## RbK2AgF6 [P21/c]
r2SCAN meta-GGA results
VB effective density of states at 300 K: 8e+20 cm⁻³
separation of the two highest valence bands in the VBM spin channel: 0.00 eV
absolute energy difference between the majority- and minority-spin VBMs: 1.00 eV

## monoclinic calcium magnesium plutonium oxide Ca2MgPuO6 [#14]
r2SCAN meta-GGA results
VB effective density of states at 300 K: 1.6e+20 cm⁻³
separation of the two highest valence bands in the VBM spin channel: 0.00 eV
absolute energy difference between the majority- and minority-spin VBMs: 1.26 eV

## KEuP4O12 [P21]
r2SCAN meta-GGA results
VB effective density of states at 300 K: 8e+20 cm⁻³
separation of the two highest valence bands in the VBM spin channel: 0.00 eV
absolute energy difference between the majority- and minority-spin VBMs: 0.04 eV

## trigonal lead zinc cobalt fluoride PbZnCoF6 [#163]
r²SCAN+U results
VB effective density of states at 300 K: 1.9e+20 cm⁻³
separation of the two highest valence bands in the VBM spin channel: 0.01 eV
absolute energy difference between the majority- and minority-spin VBMs: 0.52 eV

## rhombohedral strontium thorium plutonium nitride Sr4Th3PuN8 [#166]
r2SCAN meta-GGA results
VB effective density of states at 300 K: 9.3e+18 cm⁻³
separation of the two highest valence bands in the VBM spin channel: 0.14 eV
absolute energy difference between the majority- and minority-spin VBMs: 0.50 eV

## RbNpSn2Br8 [P2/m]
r²SCAN+rVV10 results
VB effective density of states at 300 K: 1.8e+20 cm⁻³
separation of the two highest valence bands in the VBM spin channel: 0.04 eV
absolute energy difference between the majority- and minority-spin VBMs: 0.91 eV

## FeRhF6 [R-3]
r²SCAN+U results
VB effective density of states at 300 K: 1.7e+21 cm⁻³
separation of the two highest valence bands in the VBM spin channel: 0.00 eV
absolute energy difference between the majority- and minority-spin VBMs: 0.01 eV

## triclinic C22H20CuN4O6 [#2]
r²SCAN+rVV10 results
VB effective density of states at 300 K: 7.3e+20 cm⁻³
separation of the two highest valence bands in the VBM spin channel: 0.81 eV
absolute energy difference between the majority- and minority-spin VBMs: 0.71 eV